DFT results

LaMg4Pd (Pmma) was studied in DFT (r2SCAN), where its net spin moment equals 0.00 μB/atom.
Within r2SCAN+rVV10, GeSiB5 (C2, monoclinic) is found to have a calculated Eg (direct) of 2.02 eV.
Within DFT (r2SCAN), IrRhNdLaO6(011) (P2_1, monoclinic) (remark: may be polar) is found to have a surface energy per unit area of 1.69 J m-2.
Ni2Ir2Pt (I4/mmm) was studied in DFT (r2SCAN), where its middle principal plasma frequency normalised by the highest equals 1, its solar absorptivity of a planar surface equals 23 %, its visible light transmission (VLT) at 10 nm film thickness equals 14 %, its localised surface plasmon Q factor (−ε1/ε2) for 633 nm light equals 0.92, its power reflection coefficient at 633 nm equals 77 % and its 633 nm reflectivity contrast between light polarizations equals 2 points.
Within DFT (PBEsol), AlY3Si5(11-21) (P-62m, hexagonal) is found to have a surface energy per unit area of 0.86 J m-2.
Within DFT (r2SCAN), TlRh6Mg5 (Immm, orthorhombic) is found to have an electrical resistivity due to phonon scattering at room temperature in the direction of highest conductivity, calculated with r²SCAN of 6.33 μΩ-cm.
Within r2SCAN+rVV10, HfBaTe3 (Pnma, orthorhombic) (temperature: 300) is found to have a lattice thermal conductivity along the most conductive direction at room temperature (BTE, r2SCAN) of 1.33 W/(m·K), a direction-averaged phonon thermal conductivity of the isotopically pure crystal at room temperature from the Boltzmann transport equation with r2SCAN of 1.17 W/(m·K), a 4-phonon to total scattering rate ratio for heat-carrying modes (phonon BTE, r2SCAN, 300 K) of 8.1 %, a κ-weighted median phonon MFP (r2SCAN, BTE, 300 K) of 6.9 nm, a BTE-calculated LTC along the a axis at room temperature using r2SCAN of 1.24 W/(m·K) and a lattice thermal conductivity along the b axis at room temperature (BTE, r2SCAN) of 1.33 W/(m·K).
Within DFT (r2SCAN), Y4ON3 (C2/m, monoclinic) is found to have a net spin moment of 0.00 μB/atom.